DFT results

tetragonal Y5Al3 (No. 140) was studied in DFT-r2SCAN, where its nearest neighbours (Al–Al) equals 2.67 Å and its nearest neighbours (Y–Al) equals 3.11 Å.

Within DFT-r2SCAN, LaMgCu2Zn2 (P-3m1) is found to have a plasma frequency of 4.46 eV, a rms Fermi velocity of 4.62 ×10⁵ m/s, a resistivity times mean free path of 14.0 ×10⁻¹⁶ Ω m², a lowest plasma frequency of 2.88 eV, a highest plasma frequency of 5.07 eV and a resistivity times mean free path along best axis of 11.7 ×10⁻¹⁶ Ω m².

Within r2SCAN+rVV10, orthorhombic Tl5NbS4Cl2 (No. 38) is found to have an electron density of states mass of 3.2 m_e, an effective density of conduction states at 300 K of 1.4e+20 per cm³, a distance to the next conduction band of 0.14 eV, a hole mass of 0.92 m_e, a hole density of states mass of 0.87 m_e and an effective density of valence states at 300 K of 2e+19 per cm³.

Within DFT-r2SCAN, hexagonal ordered Sc2In0.5Ga0.5C (No. 187) is found to have a states at the Fermi level of 0.37 per eV per atom.

Within DFT-r2SCAN, tetragonal ordered Hf0.5Ti0.5Ga (No. 123) is found to have a states at Fermi level with spin-orbit coupling of 0.55 per eV per atom.

Within r2SCAN+U, orthorhombic BiMg2CrO6 (No. 63) is found to have a magnetisation of 0.088 T.

monoclinic Sr2CaLaTe4 (No. 10) was studied in r2SCAN+rVV10, where its resistivity times mean free path along worst axis equals 42.4 ×10⁻¹⁶ Ω m².

orthorhombic Y3Cu6Ga5 (No. 71) was studied in DFT-r2SCAN, where its elastic constant (C11) equals 190 GPa, its elastic constant (C12) equals 91.9 GPa, its elastic constant (C13) equals 45.7 GPa, its elastic constant (C22) equals 127 GPa, its elastic constant (C23) equals 90.6 GPa and its elastic constant (C33) equals 161 GPa.

Within DFT-r2SCAN, tetragonal MgGa6Al (No. 123) is found to have an interband ε2 (0.5 eV) of 85, an interband ε2 (0.75 eV) of 67, an interband ε2 (1 eV) of 41, an interband ε2 (1.25 eV) of 33, an interband ε2 (1.5 eV) of 45 and an interband ε2 (2 eV) of 47.

tetragonal TiNbGa6 (No. 123) was studied in DFT-r2SCAN, where its formation energy equals -0.38 eV/atom.

rhombohedral Ca3LaRh8 (No. 160) was studied in DFT-r2SCAN, where its unscreened plasma energy of free electrons equals 4.38 eV, its least unscreened plasma energy over polarisations equals 4.25 eV, its lowest plasmon equals 9.99 eV, its plasmonic quality −ε1/ε2 at 633 nm equals 0.86, its sunlight absorbed by an opaque piece equals 32 % and its daylight through a 10 nm film equals 26 %.

orthorhombic Mn2FeGe3 (No. 65) was studied in DFT-r2SCAN, where its log moment slope with log volume equals 1.23 and its hydrostatic bulk modulus equals 126 GPa.